Simulation summary

compound  symmetry  theory  shear modulus [GPa]  elastic modulus (E) [GPa]
Pd<sub>4</sub>CuGa  C2/m  DFT (r2SCAN)  56  151
Ti<sub>8</sub>CN<sub>2</sub>  C2/m  DFT (r2SCAN)  96  242
Er<sub>2</sub>Cr<sub>2</sub>C<sub>3</sub>  C2/m  DFT (r2SCAN)  83  212
CaBiO3  P21/c  DFT (r2SCAN)  55  145
CeAsO<sub>3</sub>  P2<sub>1</sub>/c  r2SCAN+rVV10  42  112
TaMn<sub>3</sub>  P3m1  DFT (r2SCAN)  103  233
Sc<sub>5</sub>Bi<sub>4</sub>Se  R-3m  r2SCAN+rVV10  40  101
RhAs  Pnma  DFT (r2SCAN)  69  182
Ir<sub>3</sub>Sn<sub>4</sub>  Pnma  DFT (r2SCAN)  59  156
Ti<sub>5</sub>Al<sub>2</sub>C<sub>2</sub>N  R-3m  DFT (r2SCAN)  132  313
Hf<sub>5</sub>Te<sub>4</sub>  I4/m  DFT (r2SCAN)  37  98
La3HfO  Pm-3m  r2SCAN+rVV10  34  89
BiTaO4  P-1  DFT (r2SCAN)  60  151
Mn<sub>6</sub>CoRu  Cmmm  DFT (r2SCAN)  76  187
Hf3Al2N  P4132  DFT (r2SCAN)  98  244
FeRh5Al4  P4/mmm  DFT (r2SCAN)  111  285